Computed values

[DFT (r2SCAN)] amorphous form of InGaZnO₄, O atom (bonded to 4 In; 3.32 Å from the defect) at an O vacancy holding two H (charge 0; as two H on metals; the missing O was bonded to 3 In and 1 Zn; nearest metals In at 2.1 Å, In at 2.3 Å, Zn at 2.3 Å, In at 2.4 Å and Zn at 2.9 Å) (remark: such values missed their lab check; a learned potential made the glass; includes a lasting rearrangement of the glass): ¹⁷O QCC (C_Q) = 1.93 MHz, asymmetry parameter of the nuclear quadrupole interaction = 0.69